Cu4Al (No. 87), (110) slab, 12.2 Å film by HSE (remark: doubtful: it includes the strain energy of another functional's geometry) -> surface energy γ 1.65 J/m²